When Ba2InSn7 (space group P-4m2) is calculated with r2SCAN, the hyperbolic window width is 0.06 eV and the mean imaginary part of the interband dielectric function from 800 to 2500 nm is 31.

We ran r2SCAN on Nb4Mo3Rh (space group Pmmm) and found that its hyperbolic window width is 0.00 eV and its mean imaginary part of the interband dielectric function from 800 to 2500 nm is 61.

We ran r2SCAN on La2Ru3Al (space group P63/mmc, no. 194) and found that its hyperbolic window width is 0.00 eV and its mean imaginary part of the interband dielectric function from 800 to 2500 nm is 54.

We ran r2SCAN on Sr2Pd4Sn3 (space group Cmce, no. 64) and found that its hyperbolic window width is 0.00 eV and its mean imaginary part of the interband dielectric function from 800 to 2500 nm is 39.

When Ca2Cu4AuGe3 (space group P-4m2, no. 115) is calculated with r2SCAN, the hyperbolic window width is 0.00 eV and the mean imaginary part of the interband dielectric function from 800 to 2500 nm is 36.

We ran r2SCAN on La4Ag3Au (space group Pmm2) and found that its hyperbolic window width is 0.00 eV and its mean imaginary part of the interband dielectric function from 800 to 2500 nm is 41.

We ran r2SCAN on Zr6AlSb2 (space group P-62m) and found that its hyperbolic window width is 0.00 eV and its mean imaginary part of the interband dielectric function from 800 to 2500 nm is 34.

We ran r2SCAN on BaZnSn (space group P63/mmc, no. 194) and found that its hyperbolic window width is 0.00 eV and its mean imaginary part of the interband dielectric function from 800 to 2500 nm is 15.

We ran r2SCAN on Sr2Pd2Ga (space group Immm, no. 71) and found that its hyperbolic window width is 0.00 eV and its mean imaginary part of the interband dielectric function from 800 to 2500 nm is 35.

When Ca3Ag5Ga6 (space group Immm, no. 71) is calculated with r2SCAN, the hyperbolic window width is 0.00 eV and the mean imaginary part of the interband dielectric function from 800 to 2500 nm is 53.

When CuZnSe2 (space group P3m1, no. 156) is calculated with r2SCAN, the hyperbolic window width is 0.04 eV and the mean imaginary part of the interband dielectric function from 800 to 2500 nm is 13.

When Y2CuSn (space group Amm2) is calculated with r2SCAN, the hyperbolic window width is 0.00 eV and the mean imaginary part of the interband dielectric function from 800 to 2500 nm is 24.